We ran DFT (PBEsol) on the (100) face of Li₂S₄SiZn (I4̄, No. 82) (13.8 Å thin film) and found that its electron affinity is 3.49 eV.

When Mg₃La₄Ge (magnesium lanthanum germanide) (P4/mmm, No. 123) is calculated with MVS, the D(E) averaged from about 0.2 eV below to about 0.2 eV above EF is 0.838 states/eV per atom.

When a substitutional silicon impurity at the gallium site in Hf-Ti-Ga compound Hf₂TiGa₂ (P4/mbm, No. 127) (1 out of 12) is calculated with r2SCAN meta-GGA, the a-axis length is 6.972 Å, the cell length c is 3.758 Å, the doped-site bond distance d_avg, averaged over the 9 nearest neighbours is 2.723 Å and the ΔV/V (per-atom volumes) is -0.628 %.

We ran PET-OMat-S (machine-learned potential) on La₆PtSe₅ (lanthanum platinum selenide) (C2/m, No. 12) and found that its modulus of rigidity (Hill average) is 28.11 GPa, its VRH Young's modulus is 73.53 GPa, its Hill-averaged Poisson ratio is 0.308, its isotropic aggregate VP is 3.835 km/s, its polycrystalline transverse sound velocity is 2.020 km/s and its elastic-constant Debye temperature TD is 219.9 K.